First-principles data

amorphous solid CuAl<sub>2</sub> (formed by rapid cooling of the melt) was studied in DFT-PBEsol (remark: a learned potential made the glass), where its Cu–Cu distance of closest approach equals 2.40 Å, its shortest Cu–Al distance equals 2.36 Å and its Al–Al distance of closest approach equals 2.53 Å.